First-principles data

Calculations on Ni at the coincidence interface of Ru(0001) with Si-terminated 3C-SiC(111) (substituting on the most compressed Ru site, one solute atom per 0.76 nm², matched at 4:3 surface cells, rotated by 30°, SiC strained by 1.4% and 1.4%) with DFT-r2SCAN (remark: not checked against measurements; an idealized interface, with no sites tried inside the SiC) yield a solute segregation energy, referenced to a substitutional site in bulk Ru (negative values favour segregation) of -0.11 eV.
Calculations on Zr at the coincidence interface of Ru(0001) with Ti-terminated TiN(111) (one solute atom per 1.01 nm², matched at 16:13 surface cells, rotated by 13.9°, TiN strained by 0.3% and 0.3%) with DFT-PBEsol (remark: not checked against measurements; an idealized interface, with no sites tried inside the TiN) yield a min E_seg vs. substitutional solute in bulk Ru (E_seg < 0: segregation favored) of -0.32 eV.
With RPBE, we obtain for F at the (21-31) twin boundary in hcp Ru (one solute atom per 0.93 nm²) (remark: the same calculation in r2SCAN missed its lab check) a min E_seg vs. substitutional solute in bulk Ru (E_seg < 0: segregation favored) of -2.03 eV.
With r2SCAN+rVV10, we obtain for P at the coincidence interface of Ru(0001) with two sheets of graphene (substituting on the most open Ru site, one solute atom per 0.82 nm², matched at 13:16 surface cells, rotated by 13.9°, graphene strained by -1% and -1%) (remark: not checked against measurements; an idealized interface, with no sites tried inside the graphene) a solute segregation energy, referenced to a substitutional site in bulk Ru (negative values favour segregation) of -1.89 eV.
With RPBE, we obtain for interfacial Ni at coincident Ru(0001)/TaN(0001) (WC type, Ta-terminated) (A = 1.01 nm² per solute, coincidence lattice of 16:13 surface meshes, azimuthal rotation 13.9°, TaN strained by 2.2% and 2.2%) (remark: not checked against measurements; an idealized interface, with no sites tried inside the TaN) a min E_seg vs. substitutional solute in bulk Ru (E_seg < 0: segregation favored) of -0.64 eV.
With DFT-r2SCAN, we obtain for Si impurity at the Ru(0001)/Ti(0001) CSL interface (solute at the most open Ru position (substitutional), 1.01 nm² per solute, 16:13 matched surface cells, 13.9° in-plane twist, 2.2% and 2.2% strain on Ti) (remark: not checked against measurements; an idealized interface, with no sites tried inside the Ti; a lower structure may exist) a solute segregation energy, referenced to a substitutional site in bulk Ru (negative values favour segregation) of -0.66 eV.